Relaxed structures from a DFT study of interstitial H near the interface of SiO2 on Si0.5Ge0.5(001) strained to Si

They can include metastable forms and reference structures, such as a clean host or a free molecule. Learned potentials proposed many of the starting structures, and made any amorphous part.

A periodic cell (Ge44H7O69Si89, charge -1), relaxed in r2SCAN:
209
Lattice="10.8886 0 0 0 10.8886 0 0.5626 0.159 30.5215" pbc="T T T"
O 2.846 8.17 0.165
O 8.349 2.675 0.264
Si 4.092 4.183 0.313
Si 1.689 7.077 0.636
Si 3.925 9.334 0.634
Si 1.365 1.311 0.751
Si 7.193 1.596 0.776
Si 9.42 3.787 0.84
Si 7.494 7.37 0.763
Si 9.131 9.142 0.778
Ge 5.577 2.925 1.939
Si 2.812 5.412 1.935
Si 2.826 0.016 2.032
Si 8.289 5.508 1.998
Ge 5.607 8.236 1.956
Ge 0.126 8.255 1.98
Si 8.227 10.862 2.115
Ge 0.076 2.653 2.2
Ge 4.194 6.785 3.347
Ge 4.249 1.437 3.351
Si 1.514 4.108 3.42
Si 6.96 4.147 3.43
Ge 9.696 6.801 3.432
Si 1.485 9.576 3.439
Si 6.865 9.567 3.494
Ge 9.585 1.281 3.568
Si 2.88 2.772 4.789
Si 8.284 2.794 4.844
Ge 5.558 5.442 4.838
Si 2.87 8.206 4.764
Si 8.293 8.203 4.8
Ge 5.514 0.028 4.875
Ge 0.144 5.408 4.871
Ge 0.127 10.829 4.932
Ge 1.536 1.399 6.229
Ge 6.951 1.409 6.249
Si 4.181 4.099 6.238
Ge 1.556 6.832 6.219
Ge 6.964 6.834 6.233
Si 4.144 9.537 6.237
Si 9.632 4.08 6.266
Si 9.6 9.498 6.276
Si 2.857 5.436 7.646
Si 8.284 5.422 7.636
Ge 5.565 8.227 7.64
Ge 11.027 8.184 7.648
Si 2.823 10.873 7.641
Si 8.277 10.881 7.647
Ge 0.142 2.759 7.667
Ge 5.571 2.787 7.66
Ge 4.169 1.376 9.024
Ge 9.64 6.78 9.04
Ge 9.624 1.362 9.071
Si 1.534 4.094 9.057
Si 6.968 4.106 9.069
Ge 4.193 6.821 9.066
Si 1.498 9.541 9.056
Si 6.939 9.562 9.058
Si 8.29 8.184 10.401
Si 2.875 2.76 10.453
Si 8.294 2.766 10.478
Ge 5.589 5.429 10.482
Ge 11.023 5.394 10.461
Si 2.845 8.22 10.459
Ge 5.54 10.904 10.454
Ge 11.012 10.855 10.485
Si 9.585 9.492 11.826
Ge 1.552 1.369 11.861
Ge 6.904 1.412 11.882
Si 4.21 4.083 11.877
Si 9.654 4.077 11.89
Ge 1.532 6.789 11.852
Ge 6.998 6.825 11.873
Si 4.161 9.583 11.863
Ge 10.951 8.126 13.216
Ge 5.579 8.256 13.206
Si 8.209 10.815 13.184
Ge 11.06 2.737 13.272
Si 2.9 5.423 13.264
Si 8.332 5.425 13.292
Si 2.855 10.898 13.329
Ge 5.551 2.802 13.381
Ge 9.598 1.255 14.512
Ge 4.264 6.859 14.63
Si 1.45 9.451 14.562
Si 1.584 4.083 14.662
Si 7.013 4.154 14.748
Si 6.906 9.547 14.681
Ge 4.164 1.401 14.834
Ge 9.636 6.786 14.766
Si 10.928 10.726 15.87
Si 8.365 2.664 15.975
Si 2.798 8.175 15.972
Ge 11.12 5.391 16.1
Ge 5.812 5.715 16.126
Si 8.261 8.242 16.087
Si 3.016 3.001 16.226
Ge 5.607 10.889 16.192
O 1.079 0.888 16.583
Si 10.073 3.611 17.253
Si 7.31 1.167 17.43
Si 4.231 4.605 17.363
Si 1.829 6.583 17.393
Si 3.973 9.596 17.377
Si 9.435 9.755 17.378
Si 0.799 2.006 17.723
O 2.292 2.66 17.72
Ge 6.947 7.182 17.779
O 3.067 5.639 17.916
O 8.408 10.931 17.927
H 3.06 10.543 18.077
O 5.013 3.973 18.647
H 9.654 3.993 18.613
O 6.807 2.006 18.738
O 1.119 7.217 18.715
O 9.996 8.963 18.707
Si 5.343 8.543 18.9
O 11.216 1.207 19.05
Si 6.323 3.404 19.395
O 7.548 4.476 19.425
Si 10.645 7.668 19.448
O 9.608 6.409 19.461
Si 8.024 6.027 19.653
O 5.943 9.837 19.741
O 4.777 7.509 20.054
Si 10.944 1.226 20.639
O 5.858 3.108 20.898
O 11.063 8.124 20.942
O 9.357 1.162 21.014
O 0.693 2.593 21.184
O 7.771 6.327 21.242
Si 5.666 10.388 21.245
O 0.734 10.764 21.241
O 4.683 0.776 21.318
O 3.278 2.947 21.544
Si 4.592 7.644 21.664
Si 4.743 2.334 21.766
O 1.609 4.955 21.909
Si 10.977 9.427 21.898
O 7.075 10.856 21.852
O 3.068 7.247 22.016
Si 8.625 0.234 22.139
Si 1.801 3.336 22.087
O 4.963 9.175 22.07
O 9.4 9.702 22.169
O 5.551 6.64 22.482
Si 7.056 6.091 22.686
Si 2.353 6.052 22.841
O 7.051 4.526 23.128
O 5.252 2.521 23.292
O 0.862 9.153 23.278
O 8.75 0.95 23.569
O 1.526 2.821 23.589
O 3.489 5.206 23.622
O 1.364 6.675 23.947
O 7.747 6.948 23.87
Si 6.259 3.495 24.116
H 1.986 3.212 24.341
Si 0.709 8.061 24.461
O 10.049 7.783 24.72
Si 8.131 1.195 25.037
O 7.245 2.552 24.975
O 5.405 4.398 25.149
Si 3.961 5.109 25.159
Si 8.638 7.207 25.2
O 7.244 10.788 25.481
O 2.828 4.171 25.84
O 4.055 6.585 25.791
O 1.398 8.605 25.795
O 9.388 1.441 26.017
O 8.837 5.801 25.987
O 8 8.331 26.178
O 5.482 8.81 26.225
H 2.869 10.579 26.368
Si 6.932 9.519 26.461
O 0.853 2.637 26.659
Si 4.58 7.636 26.916
Si 2.186 9.421 26.953
Si 10.236 2.232 27.14
Si 2.112 3.534 27.149
O 9.458 3.62 27.466
Si 9.051 5.195 27.481
O 3.291 8.38 27.562
O 3.197 2.595 27.881
O 5.401 4.069 27.877
O 5.441 6.768 27.977
O 6.995 10.076 27.983
O 5.465 1.329 28.064
O 1.624 4.757 28.066
O 1.127 9.943 28.061
O 10.24 6.053 28.201
O 7.666 5.364 28.274
O 10.395 1.19 28.371
Si 4.708 2.711 28.47
Si 6.081 5.389 28.571
Si 6.199 0.197 28.983
Si 0.623 5.521 29.075
Si 11.094 10.795 29.089
O 9.988 9.802 29.739
O 1.428 6.707 29.819
O 5.103 10.214 29.812
H 3.539 4.758 29.869
H 7.752 7.304 29.853
O 7.239 0.933 29.967
O 4.777 2.813 30.079
O 10.912 4.452 30.118
O 5.861 5.31 30.17
O 1.096 0.425 30.321
H 2.548 2.461 30.386

A periodic cell (Ge44H7O69Si89, charge -1), relaxed in r2SCAN:
209
Lattice="10.8886 0 0 0 10.8886 0 0.5626 0.159 30.5215" pbc="T T T"
O 2.849 8.131 0.145
O 8.378 2.632 0.261
Si 4.478 4.117 0.61
Si 1.683 7.043 0.575
Si 3.936 9.272 0.634
Si 1.344 1.237 0.718
Si 7.255 1.525 0.745
Si 7.504 7.321 0.72
Si 9.147 9.082 0.73
Si 9.45 3.753 0.819
Si 2.825 5.351 1.817
Ge 5.631 8.184 1.937
Si 8.309 5.473 1.968
Ge 0.144 8.205 1.962
Si 2.816 10.843 2.01
Ge 5.712 2.757 2.079
Si 8.267 10.794 2.091
Ge 0.105 2.615 2.176
Ge 4.199 6.724 3.288
Ge 4.223 1.345 3.374
Si 1.553 4.066 3.373
Ge 9.709 6.761 3.413
Si 1.489 9.524 3.431
Ge 9.61 1.24 3.541
Si 7.029 4.134 3.463
Si 6.883 9.521 3.472
Si 2.884 8.146 4.734
Si 2.891 2.741 4.782
Si 8.33 2.746 4.85
Ge 0.182 5.372 4.833
Ge 5.559 5.408 4.82
Si 8.311 8.165 4.785
Ge 0.14 10.789 4.919
Ge 5.54 10.859 4.874
Ge 1.546 1.363 6.217
Ge 6.968 1.374 6.24
Si 4.198 4.062 6.231
Ge 1.571 6.793 6.206
Ge 6.973 6.802 6.214
Si 4.159 9.48 6.219
Si 9.676 4.048 6.25
Si 9.612 9.464 6.266
Si 2.873 5.403 7.637
Si 8.306 5.39 7.61
Ge 0.154 8.151 7.635
Ge 5.582 8.19 7.634
Si 2.841 10.834 7.619
Si 8.293 10.848 7.64
Ge 0.166 2.726 7.664
Ge 5.59 2.753 7.652
Ge 4.182 1.341 9.01
Ge 9.652 6.751 9.026
Si 1.513 9.512 9.043
Ge 9.638 1.333 9.063
Si 1.552 4.066 9.054
Si 6.989 4.079 9.054
Ge 4.207 6.79 9.059
Si 6.952 9.533 9.051
Si 2.894 2.731 10.445
Si 2.859 8.196 10.45
Si 8.306 8.157 10.393
Ge 5.555 10.879 10.446
Si 8.311 2.742 10.47
Ge 5.609 5.403 10.471
Ge 11.037 5.371 10.452
Ge 11.029 10.829 10.476
Ge 1.542 6.77 11.846
Si 9.6 9.47 11.818
Ge 1.566 1.347 11.854
Ge 6.917 1.393 11.873
Si 4.227 4.06 11.868
Si 9.666 4.057 11.884
Ge 7.011 6.805 11.868
Si 4.173 9.561 11.857
Ge 10.964 8.109 13.214
Ge 5.591 8.238 13.202
Si 8.224 10.797 13.174
Ge 11.075 2.721 13.265
Si 2.915 5.405 13.255
Si 8.346 5.409 13.289
Si 2.87 10.88 13.325
Ge 5.568 2.788 13.376
Ge 9.609 1.241 14.503
Ge 4.273 6.843 14.627
Si 1.463 9.437 14.561
Si 1.596 4.072 14.657
Si 7.024 4.145 14.748
Si 6.919 9.534 14.675
Ge 4.178 1.389 14.826
Ge 9.645 6.773 14.765
Si 10.939 10.717 15.865
Si 8.382 2.654 15.966
Si 2.81 8.162 15.973
Ge 11.135 5.382 16.099
Ge 5.824 5.711 16.129
Si 8.269 8.232 16.086
Si 3.03 2.992 16.22
Ge 5.623 10.883 16.184
O 1.084 0.883 16.578
Si 10.087 3.601 17.251
Si 7.325 1.164 17.426
Si 4.242 4.597 17.363
Si 1.837 6.577 17.404
Si 3.984 9.598 17.366
Si 9.446 9.748 17.372
Si 0.814 1.996 17.726
O 2.308 2.649 17.71
Ge 6.95 7.188 17.787
O 3.075 5.628 17.916
O 8.42 10.925 17.918
H 3.063 10.554 18.044
O 5.027 3.966 18.642
H 9.653 3.995 18.603
O 6.828 2.013 18.729
O 1.125 7.207 18.727
O 10.01 8.957 18.696
Si 5.347 8.566 18.907
O 0.351 1.202 19.056
Si 6.34 3.407 19.396
O 7.56 4.485 19.423
O 9.611 6.414 19.471
Si 10.652 7.67 19.459
Si 8.027 6.037 19.666
O 5.947 9.865 19.739
O 4.768 7.54 20.055
Si 10.953 1.242 20.646
O 5.879 3.11 20.896
O 11.054 8.146 20.949
O 9.361 1.192 20.999
O 0.707 2.613 21.176
O 7.759 6.35 21.245
Si 5.661 10.427 21.242
O 4.666 0.806 21.303
O 0.725 10.779 21.265
O 3.289 2.997 21.509
Si 4.579 7.684 21.668
Si 4.739 2.362 21.76
O 7.064 10.919 21.846
O 1.613 4.987 21.901
Si 10.948 9.445 21.913
O 3.052 7.291 22.014
Si 8.618 0.279 22.133
Si 1.814 3.37 22.075
O 4.956 9.216 22.064
O 9.368 9.732 22.149
O 5.542 6.688 22.482
Si 7.04 6.127 22.695
Si 2.343 6.091 22.841
O 7.011 4.561 23.118
O 5.227 2.553 23.289
O 0.793 9.166 23.31
O 8.769 1.004 23.556
O 1.561 2.843 23.575
O 3.485 5.268 23.63
O 1.337 6.697 23.936
O 7.738 6.97 23.879
Si 6.226 3.537 24.117
H 2.001 3.254 24.329
Si 0.67 8.061 24.488
O 10.028 7.746 24.786
Si 8.122 1.253 25.017
O 7.237 2.604 24.95
O 5.368 4.426 25.152
Si 3.937 5.161 25.177
Si 8.586 7.22 25.246
O 7.216 10.852 25.417
O 2.778 4.219 25.822
O 4.038 6.62 25.838
O 1.385 8.607 25.808
O 9.347 1.489 26.036
O 8.722 5.831 26.062
O 7.959 8.41 26.15
O 5.422 8.919 26.105
H 2.807 10.635 26.318
Si 6.877 9.588 26.392
O 0.766 2.724 26.683
Si 4.612 7.726 26.897
Si 2.176 9.463 26.934
Si 2.032 3.629 27.136
Si 10.156 2.297 27.178
O 9.339 3.65 27.541
Si 8.838 5.222 27.58
O 3.314 8.472 27.554
O 3.105 2.724 27.923
O 5.5 4 27.868
O 5.637 6.994 27.892
O 6.912 10.176 27.909
O 1.528 4.883 28.002
O 1.115 9.983 28.049
O 5.267 1.354 28.235
O 7.473 5.409 28.345
O 10.064 6.066 28.306
O 10.361 1.216 28.387
Si 4.621 2.821 28.507
Si 5.776 5.483 28.661
Si 6.133 0.212 28.982
H 4.248 5.583 28.998
Si 11.405 5.56 29.053
Si 11.044 10.794 29.068
O 9.943 9.766 29.691
O 1.34 6.739 29.805
H 7.764 7.259 29.815
O 5.133 10.153 29.841
O 7.205 0.945 29.949
O 4.536 3.086 30.114
O 10.952 4.425 30.116
H 2.524 2.317 30.29
O 6.067 5.264 30.339
O 0.993 0.354 30.373

A periodic cell (Ge44H7O69Si89, charge -1), relaxed in r2SCAN:
209
Lattice="10.8886 0 0 0 10.8886 0 0.5626 0.159 30.5215" pbc="T T T"
O 8.267 2.598 0.425
Si 4.375 4.108 0.635
Si 1.546 6.912 0.589
Si 1.369 1.257 0.741
Si 7.101 1.413 0.761
Si 7.507 7.342 0.78
Si 9.147 9.096 0.774
Si 9.38 3.691 0.86
Si 4.931 10.342 0.918
Si 2.744 5.321 1.886
Ge 5.621 8.272 1.922
Si 2.918 0.032 2
Si 8.335 5.491 2.001
Ge 0.16 8.238 1.982
Ge 5.691 2.796 2.084
Si 8.215 10.785 2.12
Ge 0.093 2.604 2.196
Ge 4.187 6.774 3.241
Ge 4.172 1.463 3.446
Si 1.51 4.045 3.446
Ge 9.717 6.804 3.447
Si 1.555 9.575 3.39
Ge 9.587 1.226 3.545
Si 7.019 4.169 3.472
Si 6.907 9.486 3.538
Si 2.89 8.171 4.726
Si 8.318 2.755 4.849
Ge 5.542 5.456 4.805
Si 2.87 2.798 4.89
Ge 0.162 5.398 4.867
Si 8.334 8.182 4.858
Ge 0.163 10.801 4.898
Ge 5.536 10.897 4.856
Ge 6.963 1.386 6.249
Ge 1.581 6.82 6.212
Ge 6.965 6.809 6.237
Si 4.164 9.511 6.214
Ge 1.53 1.364 6.251
Si 4.211 4.126 6.27
Si 9.655 4.057 6.263
Si 9.651 9.493 6.293
Si 8.291 5.394 7.63
Ge 5.581 8.218 7.639
Si 2.842 10.839 7.636
Si 8.302 10.87 7.648
Ge 0.151 2.739 7.68
Ge 5.593 2.774 7.662
Si 2.877 5.446 7.666
Ge 0.172 8.168 7.657
Ge 4.183 1.357 9.014
Ge 9.651 6.763 9.028
Ge 9.631 1.351 9.083
Si 1.551 4.082 9.057
Si 6.986 4.086 9.077
Ge 4.21 6.827 9.081
Si 1.523 9.523 9.068
Si 6.958 9.549 9.054
Si 2.891 2.744 10.45
Si 8.306 8.168 10.397
Ge 5.557 10.892 10.447
Si 8.307 2.753 10.491
Ge 5.604 5.419 10.48
Ge 11.033 5.38 10.456
Si 2.863 8.215 10.478
Ge 11.027 10.841 10.486
Si 9.6 9.477 11.824
Ge 1.566 1.357 11.861
Ge 6.915 1.398 11.884
Si 4.225 4.07 11.874
Si 9.669 4.066 11.894
Ge 1.541 6.774 11.851
Ge 7.014 6.813 11.874
Si 4.181 9.579 11.871
Ge 10.961 8.11 13.216
Ge 5.595 8.244 13.207
Si 8.224 10.802 13.181
Ge 11.075 2.726 13.273
Si 2.911 5.409 13.26
Si 8.347 5.414 13.296
Si 2.87 10.89 13.332
Ge 5.567 2.793 13.38
Ge 9.609 1.245 14.51
Ge 4.271 6.848 14.625
Si 1.461 9.438 14.557
Si 1.597 4.073 14.663
Si 6.922 9.535 14.679
Ge 4.18 1.395 14.83
Si 7.027 4.144 14.751
Ge 9.649 6.773 14.772
Si 10.942 10.715 15.864
Si 8.381 2.654 15.978
Si 2.803 8.162 15.97
Ge 11.133 5.377 16.109
Ge 5.821 5.708 16.121
Si 8.275 8.234 16.088
Si 3.036 2.995 16.218
Ge 5.623 10.882 16.183
O 1.101 0.877 16.567
Si 10.094 3.589 17.262
Si 7.322 1.155 17.426
Si 4.241 4.6 17.36
Si 1.837 6.575 17.403
Si 3.98 9.596 17.359
Si 9.45 9.748 17.376
Si 0.83 1.986 17.716
O 2.319 2.645 17.713
Ge 6.947 7.179 17.772
O 3.078 5.632 17.922
O 8.423 10.923 17.926
H 3.07 10.543 18.063
O 5.02 3.962 18.643
H 9.68 3.969 18.625
O 6.81 1.989 18.736
O 1.127 7.204 18.73
O 10.01 8.957 18.707
Si 5.34 8.545 18.886
O 0.392 1.172 19.046
Si 6.333 3.393 19.384
O 7.561 4.462 19.401
O 9.608 6.402 19.46
Si 10.648 7.659 19.451
Si 8.022 6.017 19.632
O 5.943 9.838 19.729
O 4.75 7.524 20.041
Si 10.958 1.212 20.623
O 9.357 1.153 20.932
O 5.874 3.105 20.892
O 11.043 8.118 20.952
O 0.69 2.585 21.18
O 7.745 6.31 21.218
Si 5.65 10.405 21.222
O 4.658 0.787 21.286
O 0.718 10.756 21.274
O 3.279 2.972 21.502
Si 4.569 7.666 21.648
Si 4.735 2.342 21.74
O 7.052 10.904 21.826
O 1.611 4.956 21.916
Si 10.931 9.421 21.905
O 3.048 7.264 22.017
Si 8.61 0.265 22.077
Si 1.805 3.336 22.069
O 4.946 9.196 22.055
O 9.35 9.713 22.137
O 5.529 6.665 22.465
Si 7.027 6.101 22.66
Si 2.349 6.06 22.843
O 6.995 4.549 23.138
O 5.219 2.524 23.276
O 0.755 9.135 23.316
O 8.776 1.033 23.479
O 1.561 2.803 23.571
O 3.491 5.24 23.644
O 7.742 6.972 23.82
O 1.351 6.669 23.947
Si 6.217 3.498 24.11
H 1.991 3.228 24.322
Si 0.666 8.025 24.486
O 10.038 7.67 24.823
Si 8.111 1.195 24.939
O 7.232 2.557 24.939
O 5.353 4.356 25.177
Si 3.927 5.108 25.19
Si 8.564 7.184 25.198
O 7.194 10.763 25.237
O 2.745 4.196 25.834
O 1.39 8.586 25.799
O 4.042 6.574 25.855
O 9.329 1.351 25.989
O 8.612 5.766 25.989
O 7.93 8.356 26.119
O 5.42 8.855 26.151
Si 6.88 9.576 26.31
H 2.812 10.607 26.328
O 0.728 2.683 26.63
Si 4.566 7.692 26.908
Si 2.144 9.453 26.935
Si 10.133 2.188 27.117
Si 2.001 3.55 27.125
O 9.269 3.535 27.402
Si 8.871 5.108 27.454
O 3.277 8.44 27.58
O 6.97 10.286 27.754
O 3.077 2.603 27.867
O 5.112 4.285 27.893
O 5.448 6.917 28.023
O 5.448 1.583 28.05
O 1.565 4.763 28.087
O 10.089 5.939 28.14
O 1.105 9.947 28.063
O 7.519 5.269 28.309
O 10.367 1.168 28.352
Si 4.558 2.863 28.475
Si 5.954 5.488 28.611
Si 6.276 0.4 28.825
Si 11.319 5.396 29.053
Si 11.051 10.781 29.099
H 3.242 8.281 29.542
O 7.417 1.133 29.695
O 9.956 9.763 29.722
O 5.275 10.421 29.758
O 1.103 6.58 29.897
H 7.784 7.239 29.87
O 10.749 4.24 30.006
O 4.519 3.077 30.078
O 5.7 5.397 30.208
H 2.463 2.392 30.311
O 1.038 0.376 30.354
O 3.333 7.913 30.432

A periodic cell (Ge44H7O69Si89, charge -1), relaxed in r2SCAN:
209
Lattice="10.8886 0 0 0 10.8886 0 0.5626 0.159 30.5215" pbc="T T T"
O 3.135 8.263 0.019
O 8.455 2.688 0.38
Si 4.094 9.437 0.634
Si 1.351 1.232 0.727
Si 4.373 4.163 0.656
Si 7.333 1.58 0.761
Si 9.576 3.868 0.797
Si 7.533 7.342 0.774
Si 9.166 9.09 0.769
Si 0.697 6.119 0.951
Si 2.755 5.391 1.885
Ge 5.731 2.811 2.042
Si 8.39 5.504 1.988
Ge 0.155 8.181 1.964
Ge 5.677 8.248 1.975
Si 2.844 10.873 2.023
Si 8.286 10.816 2.112
Ge 0.177 2.683 2.162
Ge 4.199 6.771 3.271
Ge 4.222 1.417 3.377
Si 1.513 9.516 3.41
Ge 9.653 1.294 3.508
Si 1.595 4.064 3.456
Si 7.043 4.188 3.451
Ge 9.659 6.861 3.489
Si 6.909 9.568 3.525
Si 2.899 8.171 4.746
Si 8.341 2.777 4.83
Ge 0.17 5.414 4.83
Ge 5.557 5.447 4.811
Ge 5.536 0.029 4.875
Si 2.905 2.752 4.86
Si 8.281 8.213 4.883
Ge 0.152 10.806 4.887
Ge 1.544 1.351 6.239
Ge 6.989 1.409 6.239
Si 9.678 4.079 6.248
Ge 1.578 6.813 6.211
Si 4.165 9.516 6.223
Si 4.222 4.104 6.256
Ge 6.948 6.816 6.256
Si 9.634 9.513 6.29
Si 8.311 5.408 7.624
Ge 0.173 8.18 7.642
Si 2.846 10.845 7.642
Ge 0.168 2.748 7.661
Ge 5.617 2.787 7.66
Si 2.88 5.432 7.652
Ge 5.571 8.22 7.655
Si 8.307 10.888 7.653
Ge 4.196 1.369 9.007
Ge 9.662 6.777 9.025
Ge 9.644 1.37 9.078
Si 1.557 4.084 9.054
Si 7.004 4.104 9.075
Ge 4.2 6.821 9.08
Si 1.524 9.527 9.066
Si 6.961 9.559 9.054
Si 2.903 2.752 10.445
Si 8.313 8.179 10.394
Ge 5.563 10.903 10.448
Si 8.321 2.769 10.49
Ge 5.613 5.429 10.477
Ge 11.042 5.39 10.45
Si 2.86 8.215 10.477
Ge 11.034 10.853 10.481
Si 9.606 9.489 11.82
Ge 1.577 1.366 11.855
Ge 6.925 1.411 11.879
Si 4.234 4.08 11.871
Si 9.68 4.082 11.895
Ge 1.544 6.78 11.856
Ge 7.021 6.825 11.871
Si 4.184 9.585 11.864
Ge 10.963 8.121 13.216
Ge 5.603 8.256 13.203
Si 8.232 10.814 13.177
Ge 11.088 2.738 13.269
Si 2.92 5.416 13.261
Si 8.354 5.428 13.295
Si 2.877 10.899 13.328
Ge 5.576 2.805 13.377
Ge 9.621 1.256 14.504
Ge 4.281 6.858 14.621
Si 1.466 9.449 14.553
Si 1.606 4.082 14.666
Si 7.035 4.156 14.748
Si 6.93 9.549 14.675
Ge 4.187 1.407 14.827
Ge 9.653 6.785 14.775
Si 10.948 10.726 15.862
Si 8.393 2.665 15.971
Si 2.809 8.171 15.962
Ge 11.14 5.387 16.109
Ge 5.827 5.718 16.121
Si 8.28 8.248 16.089
Si 3.041 3.001 16.226
Ge 5.632 10.896 16.179
O 1.103 0.887 16.573
Si 10.101 3.6 17.263
Si 3.981 9.612 17.345
Si 7.333 1.17 17.42
Si 4.249 4.609 17.363
Si 1.846 6.587 17.399
Si 9.457 9.761 17.376
Si 0.832 1.993 17.725
O 2.323 2.65 17.721
Ge 6.948 7.198 17.772
O 3.085 5.641 17.92
O 8.43 10.937 17.926
H 3.069 10.561 18.045
O 5.032 3.982 18.65
H 9.679 3.981 18.623
O 6.828 2.015 18.726
O 1.139 7.222 18.725
O 10.021 8.975 18.709
Si 5.332 8.565 18.878
O 0.383 1.177 19.052
Si 6.35 3.414 19.382
O 7.572 4.489 19.408
Si 10.662 7.676 19.449
O 9.62 6.421 19.453
Si 8.033 6.046 19.629
O 5.924 9.863 19.721
O 4.733 7.548 20.03
Si 10.966 1.223 20.634
O 5.901 3.115 20.891
O 9.369 1.173 20.97
O 11.064 8.13 20.951
O 0.714 2.598 21.168
O 7.759 6.36 21.212
Si 5.646 10.421 21.221
O 4.665 0.811 21.307
O 0.727 10.767 21.286
O 3.305 3.009 21.495
Si 4.561 7.683 21.638
Si 4.755 2.37 21.744
O 7.057 10.905 21.812
O 1.614 4.971 21.922
Si 10.94 9.427 21.91
O 3.039 7.289 22.016
Si 8.612 0.258 22.087
Si 1.824 3.351 22.061
O 4.943 9.21 22.051
O 9.355 9.709 22.123
O 5.525 6.674 22.439
Si 7.034 6.144 22.65
Si 2.348 6.081 22.845
O 7.037 4.589 23.124
O 5.243 2.571 23.277
O 0.748 9.142 23.331
O 8.751 0.982 23.514
O 1.588 2.802 23.557
O 3.51 5.278 23.633
O 7.713 7.044 23.812
O 1.348 6.68 23.955
Si 6.257 3.541 24.099
H 2.061 3.197 24.3
Si 0.655 8.031 24.501
O 10.024 7.679 24.831
O 7.26 2.589 24.932
Si 8.1 1.204 24.97
O 5.405 4.418 25.16
Si 3.952 5.112 25.171
Si 8.537 7.224 25.197
O 7.151 10.815 25.345
O 2.816 4.107 25.759
O 1.374 8.584 25.823
O 4.018 6.56 25.885
O 9.336 1.35 25.996
O 8.545 5.787 25.953
O 7.929 8.398 26.142
O 5.412 8.856 26.203
H 2.825 10.582 26.343
Si 6.861 9.595 26.389
O 0.762 2.637 26.615
Si 4.554 7.677 26.935
Si 2.139 9.443 26.959
Si 10.152 2.197 27.108
Si 2.039 3.525 27.061
O 9.298 3.562 27.339
Si 8.886 5.134 27.404
O 3.267 8.427 27.613
O 3.105 2.613 27.863
O 5.177 4.261 27.907
O 1.598 4.809 27.909
O 6.93 10.263 27.866
O 10.127 5.995 28.006
O 5.456 6.904 28.035
O 1.114 9.977 28.082
O 5.458 1.575 28.194
O 7.566 5.286 28.318
O 10.35 1.179 28.356
Si 4.561 2.882 28.521
Si 5.997 5.483 28.618
Si 11.37 5.434 28.898
Si 6.274 0.387 28.958
Si 11.02 10.782 29.102
H 3.407 8.46 29.619
O 9.925 9.749 29.702
O 10.758 4.241 29.797
O 1.217 6.553 29.788
O 7.411 1.079 29.856
H 7.759 7.278 29.867
O 5.254 10.443 29.882
O 4.448 3.154 30.109
H 2.512 2.243 30.228
O 5.742 5.41 30.216
O 0.943 0.367 30.406
